| Crystal | Symmetry | Case | Functional | Remark | Result |
|---|---|---|---|---|---|
| (110)-oriented pyrite-type PbO2 surface | - | film thickness 7.6 Å | SevenNet-0 (machine-learned potential) | - | surface energy 0.8 J/m2 |
| V2Pd9Bi | P4/mmm | neutral V-on-Pd antisite (site 2 of 4), 24-atom cell, from the pure elements | r2SCAN | - | formation energy 0.5 eV |
| RaI4 | P-1 | - | r2SCAN | doubtful: it includes the strain energy of another functional's geometry | formation energy -1.4 eV/atom |
| Pt2S3Se | - | neutral antisite S on the Se sublattice in a sheet, 36 atoms/cell | HSE06 | doubtful | electron affinity 4.3 eV |
| Ta2MoCo8Ni | P3m1 | neutral antisite Mo on the Ta sublattice (next to 10 Co, 3 Ni and 3 Ta), 36 atoms/cell | HSE06 | - | largest spin moment on one atom 2.065 μB |
| (110)-oriented CrRu5Al4 surface | P4/mmm | film thickness 6.3 Å | r2SCAN | doubtful | mean distance to the nearest neighbour 2.539 Å; distance between the film's outermost nuclei 4.249 Å; shortest distance between two atoms 2.495 Å |
| WMoS2Se2 | - | N replacing S (next to 2 Mo and 1 W) in a sheet, 1 out of 12 | r²SCAN+rVV10 | - | substitution energy 2.0 eV |
| In2CrO6 | I-42m | - | HSE06 | - | median energy of the optical transitions 6.760 eV |